First-principles data

(101) surface of α-cristobalite SiO2 with a single-silanol density of 4.9 nm⁻², Cl atom (in Cl3H2MoN; bonded to Mo; one of 2 alike) of the adsorbed product of the step O-MoCl4* + NH3 → O-MoCl3(NH2)* + HCl (earlier: MoCl5 binds at O-H and loses Cl as HCl), coverage = 0.61/nm2 | r2SCAN ΔSCF on r2SCAN+rVV10 geometries (remark: its lab check passed, but had no case like this; the product may have lower forms) | core-level Cl 2p3/2 binding energy (from the vacuum level of the adsorbate-free surface, calibrated to one measured line) 205.11 eV